Calculated properties

We ran HSE06 on a neutral Li interstitial in Si5Ge3Sn2 (space group Imm2) (30-atom cell) and found that its theoretical widest band gap in the vicinity of the Fermi level is 0.587 eV and its theoretical E_LUMO − E_HOMO is 0.000 eV.

When the point defect F_O (next to 3 Mg and 1 Zn) in ordered Mg0.5Zn0.5O (space group Pmc21) (1-in-16 replacement) is calculated with MS-PBEl, the theoretical widest band gap in the vicinity of the Fermi level is 1.465 eV and the theoretical E_LUMO − E_HOMO is 0.000 eV. In experiments on Mg0.5Zn0.5O (alloy), the band gap is 4.5 eV (film, metastable solid solution).

We ran HSE06 on the point defect Ag_Cu in Pt2CuS4 (space group P2/m) (25% Ag doping) and found that its theoretical widest band gap in the vicinity of the Fermi level is 0.970 eV and its theoretical E_LUMO − E_HOMO is 0.970 eV.

When a neutral F vacancy (2-fold site) in AgNi2GaF8 (space group Cmmm) (24-atom cell) is calculated with HSE06 (remark: doubtful), the theoretical widest band gap in the vicinity of the Fermi level is 1.031 eV.